DFT results

At the MACE-MPA-0 (machine-learned potential) level, a 2D form of Br3 Cr1 (remark: without LO-TO splitting) shows a highest optical phonon frequency at Γ of 288 cm-1.

At the DFT (PBE) level, Bi1 Br1 Cl5 Cs2 In1 (No. 107) shows an average volume per atom of 39.1 A^3/atom.

At the SevenNet-l3i5 (machine-learned potential) level, Cu2 Hg1 O4 Si1 (No. 164) shows an E_form of -0.63 eV/atom.

At the optB88-vdW level, Cs3 Sr1 (No. 221) shows an E_form of 0.10 eV/atom.

According to DFT (PBE), Cd1 S1 Se1 Zn1 (No. 156) has an average volume per atom of 24.8 A^3/atom.

According to DFT (PBE), ScNi6AsP3 (P-6m2) (-2.4% uniaxial strain along [0001]) has a unit-cell parameter a of 6.763 angstrom, a unit-cell parameter c of 3.466 angstrom, a D_calc of 6.833 g/cm³, a mean nearest-neighbour distance of 2.321 angstrom, a shortest center-to-vertex distance in the Ni coordination polyhedron of 2.205 angstrom and a maximum first-shell bond length around nickel of 2.761 angstrom.

According to DFT (PBE), Cu1 In1 Sb2 Zn1 (No. 47) (remark: doubtful) has a unit cell dimension b of 3.947 angstrom, a unit-cell parameter c of 9.551 angstrom and an average In-site bond length (4 nearest neighbors) of 3.122 angstrom.

At the DFT (PBEsol) level, Si (No. 221) shows a N(E) within ~0.2 eV of EF of 0.425 states/eV per atom and an average Fermi velocity of 13.38 10⁵ m/s.